formula, space group, system, theory, result
ordered RuGe0.5Si0.5, P2_1, +4.5% axial strain along [100] at fixed cross-section, PBEsol, mean distance to the nearest neighbour 2.424 Å; shortest distance from Ge to its first shell of neighbours 2.450 Å; longest distance from Ge to its first shell of neighbours 3.054 Å
L10 TiGa, -, +1.2% strain applied along the [001] axis, r2SCAN, volume 15.6 Å³/atom
MnNiZn2, P4/mmm, -, MACE-MPA-0 (machine-learned potential), volume 12.8 Å³/atom
Bi3Sb3SeS2Te6, -, "two-dimensional crystal, -0.8% in-plane biaxial strain", PBE+D3(BJ), "energy relative to the unstrained cell 1.023 meV/atom; mean in-plane stress, positive in tension -0.672 N/m"